Simulation summary

* Pt3TeSe5 (P3m1), Bi substituting for Pt (site 2 of 3), 1 in 12: rev-vdW-DF2 density of states N(E) averaged over approximately E_F ± 0.4 eV 0.317 states/eV per atom
* Zn2CuMn (P4/mmm): GGA-PBE volume 13.2 Å^3/atom
* Zr4S2Se3Te3 (P3m1), neutral Se vacancy (site 3 of 3), 48-atom cell, from the pure elements: r2SCAN+rVV10 formation enthalpy 2.63 eV
* AgAsO2 (C2), (001) surface, 18.9 Å film: AM05 valence band maximum below the vacuum level 5.04 eV
* TiHfAs2Br2 (Pm), ultrathin sheet, 1 layer: HSEsol (remark: doubtful) valence band maximum below the vacuum level 5.44 eV
* Ca4Se3S (Pm-3m): r²SCAN volume 25.5 Å^3/atom
* TaSiC2 (P6_3mc), neutral Si vacancy, 32-atom cell, from the pure elements: PET-OMat-S (machine-learned potential) formation enthalpy 3.97 eV
* CaSrK5P3 (I-4m2): MACE-MPA-0+D3(BJ) (machine-learned potential) heat of formation -0.55 eV/atom
* TaNaKAsO6 (F-43m): MACE-MPA-0 (machine-learned potential) volume 11.6 Å^3/atom
* Nb2ZrHf3N6 (P3m1), neutral Nb vacancy (site 1 of 2), 36-atom cell, from the pure elements: GGA-PBE formation enthalpy 0.52 eV
* Mn (Fm-3m): DFT-LDA (remark: doubtful) Hill-averaged Poisson ratio 0.309, isotropic aggregate V_P 7.631 km/s, polycrystalline transverse sound velocity 4.012 km/s, elastic Debye temperature θ_D 618.0 K; vs measured: Mn (A12, I-43m): Poisson's ratio 0.236, transverse speed of sound 3280 m/s; Mn (cubic (complex), I-43m): Debye temperature 410 K (calorimetric); Mn (α, I-43m): longitudinal speed of sound 5560 m/s (293 K)
* beta-MnNi, (110) slab, 6.1 Å film: revPBE total magnetic moment per atom 2.18 μB/atom
* Na4SiGeS6 (Cm): PBEsol+D3(BJ) computed band gap 2.23 eV
* Al2GaInO6 (R3), neutral Ga vacancy, 40-atom cell: GGA-PBEsol (remark: doubtful) total magnetic moment per cell 3 Bohr magnetons, largest atomic spin magnetic moment 0.364 Bohr magnetons
* Hg3CdSb4S8Cl4 (Pm): PET-OMat-S+D3(BJ) (machine-learned potential) volume 23.4 Å^3/atom
* AuCo3Th2 (P-6m2): r²SCAN (remark: doubtful: the cell and its end members may not have kept one structure) energy relative to the composition-weighted average of ThAu2 and ThCo2 in their P6/mmm forms 69.69 meV atom⁻¹
* SnCaGeO5 (C2/c): GGA-PBEsol computed band gap 2.63 eV
* AlGa3O6 (Cm), neutral Ga antisite on the Al site, 40-atom cell, from the pure elements: PET-OMat-S (machine-learned potential) formation enthalpy 2.94 eV
* A-type yttria: GGA-PBEsol (remark: doubtful: it includes the strain energy of another functional's geometry) heat of formation -3.63 eV/atom; vs measured: Y2O3 (cubic, Ia-3): formation enthalpy -455.4 kcal/mol, or -3.95 eV/atom (298 K)
* Cu5Ni2 (C2/m), (100) slab, 12.3 Å film: GGA-PBE density of states N(E) averaged over approximately E_F ± 0.2 eV 0.597 states/eV per atom
* Ti2PbBaO6 (I4mm), substitutional Zr impurity at the Ti site, 1 in 6: PBE0 computed largest gap near E_F 3.934 eV, computed E_LUMO − E_HOMO 3.934 eV
* RbSn2AsBr2 (P-6m2), S substituting for Br, 1 in 8: HSE (remark: doubtful) computed largest gap near E_F 0.315 eV, total magnetic moment per cell 0.500 Bohr magnetons, largest atomic spin magnetic moment 0.041 Bohr magnetons
* wolframite-type scandium tantalate, (001) slab, 7.7 Å film: DFT-LDA conduction band minimum below the vacuum level 3.97 eV
* Sc3InN4 (Pmmm), neutral N vacancy (site 1 of 3), 32-atom cell, from the pure elements: AM05 (remark: doubtful: it includes the strain energy of another functional's geometry) formation enthalpy 4.27 eV